Computed values

Q: What does r²SCAN+rVV10 give for SnSb₂Te₄ (No. 166) (no spin)?
A: The theoretical energy gap is 0.34 eV.